1. Zr₂SrBaO₆ in I4̄2m: WC (remark: doubtful) reciprocal of the direction-averaged inverse hole effective mass 2.696 m₀
2. Pt₆HfSi₆ in P6/mmm, at 10 GPa: GGA-PBEsol volumetric strain -4.487 %
3. L12 AuCu3 in Pm-3m, +1.5% shear strain between [110] and [001]: GGA-PBE density of states N(E) averaged over approximately EF ± 0.2 eV 0.283 states/eV per atom, mean carrier speed at the Fermi energy 8.350 10⁵ m/s, E_strain 0.681 meV atom⁻¹, shear stress 1.154 GPa
4. Sn₂SiGeTe₈ in Imm2: GGA-PBEsol E_f 0.1 eV atom⁻¹
5. TlCoO2 in Pna21: r2SCAN meta-GGA magnetic moment 0.0 Bohr magnetons per atom
6. BiCuSe₂ in Pmmn: PBE+D3 density of states N(E) averaged over approximately EF ± 0.2 eV 0.220 states/eV per atom
7. Ni₈AuFe₃ in Pmmm: GGA-PBE (remark: doubtful: it includes the strain energy of another functional's geometry) E_f 0.0 eV atom⁻¹
8. VTa₂FeO₈ in Imm2: r2SCAN meta-GGA magnetic moment 0.2 Bohr magnetons per atom